| Crystal | System | Theory | Remark | ΔG_ads (harmonic approximation, 200 °C, 10 Pa) [eV] | ΔG_ads (harmonic approximation, 300 °C, 10 Pa) [eV] | ΔG_ads (harmonic approximation, 400 °C, 10 Pa) [eV] |
|---|---|---|---|---|---|---|
| CH3Cl adsorbed at the Si-terminated (011) face of MnP-structured RhSi, with axes b < a < c | - | r2SCAN+rVV10//rev-vdW-DF2 | the same calculation in rev-vdW-DF2 missed its lab check on binding energies | 0.55 | 0.75 | 0.95 |
| Al(N(CH3)2)2(CH3) adsorbed on Al-terminated γ-TiAl(110) | - | optB88-vdW//rev-vdW-DF2 | the same calculation in rev-vdW-DF2 missed its lab check on binding energies | -1.03 | -0.70 | -0.36 |
| MoCl3(ads) on hex. MoSi2(10-11) (Si-term.) | - | optB88-vdW//rev-vdW-DF2 | the same calculation in rev-vdW-DF2 missed its lab check on binding energies; the surface itself rearranges; some starts fell apart, so it may be short-lived | -2.27 | -1.97 | -1.68 |
| Al(CH3CH(CH2)CH3)2(Me-amd) adsorbed on Al-terminated θ-CuAl2(001) | Me-amd: N,N'-dimethylacetamidinate | rev-vdW-DF2 | this method missed its lab check on binding energies | -0.16 | 0.21 | 0.58 |
| AlBr3 adsorbate on Al3Ta(110), Al-terminated | - | rev-vdW-DF2 | this method missed its lab check on binding energies | -1.13 | -0.87 | -0.61 |
| BH2F adsorbed on Rh(211) | - | RPBE//rev-vdW-DF2 | the same calculation in rev-vdW-DF2 missed its lab check on binding energies; some starts fell apart, so it may be short-lived | -0.44 | -0.19 | 0.04 |
| NO on Ni/Si-terminated NiSi(111) | - | r2SCAN+rVV10//rev-vdW-DF2 | the same calculation in rev-vdW-DF2 missed its lab check on binding energies | -1.70 | -1.43 | -1.17 |
| C2H2 adsorbed on Al/Ni-terminated NiAl(110) | - | r2SCAN+rVV10//rev-vdW-DF2 | the same calculation in rev-vdW-DF2 missed its lab check on binding energies | -1.20 | -0.94 | -0.68 |